Calculated properties

When hexagonal Li2Sn (No. 194) is calculated with DFT-PBE, the D(E) averaged from about 0.2 eV below to about 0.2 eV above E_F is 0.301 states/eV per atom. When tetragonal AgAu2 (No. 140) is calculated with DFT-PBEsol, the D(E) averaged from about 0.2 eV below to about 0.2 eV above E_F is 0.304 states/eV per atom. We ran DFT-PBE on hexagonal ReAl2 (No. 194) and found that its D(E) averaged from about 0.2 eV below to about 0.2 eV above E_F is 0.364 states/eV per atom. We ran DFT-r2SCAN on tetragonal CsS2 (No. 139) and found that its D(E) averaged from about 0.2 eV below to about 0.2 eV above E_F is 1.463 states/eV per atom, its ⟨v_F⟩ is 1.926 10⁵ m/s, its orientationally averaged unscreened plasma frequency is 2.316 eV, its bare in-plane plasma frequency ω_p,ab is 1.619 eV, its ω_p ∥ c is 3.294 eV and its orientation-averaged ρλ product is 20.58 10⁻¹⁶ Ω m².